Simulation summary

monoclinic (P21/c) ZrO2 with Pr on 18.8% of the cation sites and compensating vacancies on 4.69% of the O sites (stress-free, one quasi-random Zr26Pr6O61 cell) was studied in r2SCAN+rVV10, where its average Bader charge of Pr equals 2.21 e, its average Bader charge of Zr equals 2.67 e and its average Bader charge of O equals -1.35 e.